DFT results

| formula | symmetry | method | elastic constant C44 [GPa] |
|---|---|---|---|
| hexagonal AlN | P6̄m2, no. 187 | rVV10 | 24.01 |